DFT results

Crystal & Symmetry & System & Theory & Remark & Result \\
\hline
TiPd9Al2 & P4/mmm & Pd_Al (q = 0) center, 48-atom host supercell, chemical potentials taken from the elemental phases & PET-OMAD-S (machine-learned potential) & - & defect formation energy 2.63 eV \\
Tl2Cu2ZrS4 & C2/m & - & HISS & - & computed max. energy gap near EF 1.381 eV; computed ε(lowest unoccupied) − ε(highest occupied) 1.381 eV \\
NiCu3 & P4/mmm & (110) facet, 3.5 Å slab & r2SCAN+SOC & doubtful & average DOS within approximately ±0.2 eV of the Fermi level 0.607 states/eV per atom \\
RhPoBr & C2/m & two-dimensional crystal, 1L & PET-MAD-S 1.6+D3(BJ) (machine-learned potential) & - & formation enthalpy -0.37 eV per atom \\
In3AlP2As2 & Amm2 & N_As center, substitution level 1/8 & optB88-vdW & doubtful: it includes the strain energy of another functional's geometry & substitution energy 0.58 eV \\
Ta5Pd & P4/mmm & (101) surface, 12.4 Å film & LDA & - & average DOS within approximately ±0.2 eV of the Fermi level 0.894 states/eV per atom \\
Fe2Co2PtNi & P-3m1 & - & PBEsol & - & lowest optical-branch frequency at the BZ center (negative for an imaginary mode) 73.54 cm^-1 \\
Ag2MoBr6 & R-3 & two-dimensional crystal, 2-layer & r2SCAN+rVV10 & - & mean distance to the closest neighbouring atom 2.624 Å; geometric thickness (center to center of the outermost atoms) 8.962 Å; mean interlayer spacing ⟨d⟩ 5.955 Å \\
Ni2Se3S & - & Vac_S (q = 0) center in a sheet, 36 atoms/cell & HSE06 & doubtful & work function Φ 5.46 eV \\
Nb2B & Pnnm & - & SG4 & - & average DOS within approximately ±0.4 eV of the Fermi level 0.755 states/eV per atom \\
Al5P2Sb3 & I-4m2 & O_P center, substitution level 1/10 & HSE06 & - & computed max. energy gap near EF 0.532 eV; computed ε(lowest unoccupied) − ε(highest occupied) 0.532 eV; total spin magnetic moment of the cell 1 Bohr magnetons \\
Ta3O7F & Cmmm & - & HSE06 & - & computed Eg (direct) 4.452 eV \\
CaTiO3 & R-3 & N_O center, substitution level 1/24 & r2SCAN+D3(BJ)-ATM & - & total spin magnetic moment of the cell 1 Bohr magnetons; maximum atom-resolved spin moment 0.667 Bohr magnetons \\
TiWNi2Si2 & P2_1/m & - & r²SCAN & - & shortest interatomic distance 2.266 Å \\
BaV2CoO8 & P-3 & - & PBEsol & doubtful & GH 33.53 GPa; Young's modulus E in the Hill approximation 76.40 GPa; C11 70.73 GPa; C12 -3.00 GPa; C13 28.51 GPa; C33 84.88 GPa \\
ScTlGeBr6 & P312 & In substituting for Tl, 1 in 6 & vdW-DF3-opt2 & - & computed max. energy gap near EF 2.485 eV; computed ε(lowest unoccupied) − ε(highest occupied) 2.485 eV \\
HfZrS4 & C2/c & - & SCAN+rVV10 & - & computed energy gap 1.34 eV \\
Ca2Pd & P-62m & - & r²SCAN & - & formation enthalpy -0.51 eV per atom \\
Ti4Al5 & I4/mmm & - & PBEsol & - & average DOS within approximately ±0.4 eV of the Fermi level 0.779 states/eV per atom \\
FeGa2Al6 & P-62m & (10-10) facet, 6.1 Å slab & LDA & - & work function Φ 4.33 eV \\
Hf2AlSi2 & Immm & Vac_Si (q = 0) center, 30 atoms/cell & TM & - & average DOS within approximately ±0.4 eV of the Fermi level 0.365 states/eV per atom \\
Hf2Zr2Nb3N7 & C2/m & (100) facet, 9.9 Å slab & TM & doubtful & average DOS within approximately ±0.2 eV of the Fermi level 0.467 states/eV per atom \\
CoCuInBi & Pmc2_1 & (110) facet, 9.7 Å slab & MACE-MPA-0 (machine-learned potential) & - & surface energy σ 0.61 J m-2 \\
KLiZnTe2 & C2/m & (100) surface, 12.0 Å film & SCAN+rVV10 & - & ionization potential (IP) 4.35 eV \\
ReO3 & P6/mmm & - & r²SCAN & - & average DOS within approximately ±0.2 eV of the Fermi level 0.192 states/eV per atom; Fermi-surface average of vF 7.595 10⁵ m/s \\
Hg3STe2 & Imm2 & (010) facet, 20.1 Å slab & HSEsol & - & computed energy gap 0.43 eV \\
HfAgZn & P-62m & - & HSE06 & - & average DOS within approximately ±0.4 eV of the Fermi level 0.471 states/eV per atom \\
CaMgV4O10 & Amm2 & - & PBEsol & - & highest zone-center phonon frequency of the computed cell 998.9 cm^-1; maximum atom-resolved spin moment 0.748 Bohr magnetons \\
La2PdNiSb2 & P-6m2 & (11-20) surface, 9.0 Å film & r²SCAN & - & electron affinity 3.50 eV \\
TaGaOCl4 & C2 & two-dimensional crystal, 1L & HSE06 & doubtful: it includes the strain energy of another functional's geometry & formation enthalpy -1.57 eV per atom \\
Ca2Zn2SO3 & Pmm2 & - & r2SCAN+rVV10 & doubtful: it includes the strain energy of another functional's geometry & formation enthalpy -2.03 eV per atom \\
BaSeS & Cc & - & optB88-vdW & - & volume per atom 32.3 Å³/atom \\